Calculations on a Re_Si center in α-Si3N4 (Wyckoff position 6c, coordinated by 4 N at an average distance of 1.74 Å) with DD-RSH-CAM yield a distance between Re and its nearest neighbor N in the 0 charge state of 1.88 Å, a Re displacement from the ideal lattice site, charge state 0 of 0.33 Å, a distance between Re and its nearest neighbor N in the -1 charge state of 1.90 Å, a Re displacement from the ideal lattice site, charge state -1 of 0.40 Å, a distance between Re and its nearest neighbor N in the -3 charge state of 2.03 Å and a Re displacement from the ideal lattice site, charge state -3 of 0.49 Å.
Calculations on Re on B's site in h-BN [P63/mmc] with HSE06 hybrid DFT yield a distance between Re and its nearest neighbor N in the -1 charge state of 1.96 Å, a Re displacement from the ideal lattice site, charge state -1 of 1.38 Å, a distance between Re and its nearest neighbor N in the -2 charge state of 2.01 Å and a Re displacement from the ideal lattice site, charge state -2 of 1.48 Å.
Calculations on a Re_Si center in sinoite (Si2ON2) with HSE06 hybrid DFT yield a distance between Re and its nearest neighbor N in the -4 charge state of 1.77 Å and a Re displacement from the ideal lattice site, charge state -4 of 0.55 Å.
Calculations on a Re_Al center in 2H-AlN with r2SCAN meta-GGA yield a distance between Re and its nearest neighbor N in the +3 charge state of 1.87 Å, a Re displacement from the ideal lattice site, charge state +3 of 0.08 Å, a distance between Re and its nearest neighbor N in the +2 charge state of 1.93 Å, a Re displacement from the ideal lattice site, charge state +2 of 0.11 Å, a distance between Re and its nearest neighbor N in the +1 charge state of 1.93 Å and a Re displacement from the ideal lattice site, charge state +1 of 0.27 Å.